DFT results

Task: estimate the HISS result for a substitutional chlorine impurity (Cl_O) in amorphous InGaZnO4 (remark: a learned potential made the glass; not checked against measurements; some of its traps are shallow in r2SCAN, and may ionise in a larger cell).
Answer: standard deviation over sites of the Fermi level at which charge states +1 and -1 have equal formation energy 0.43 eV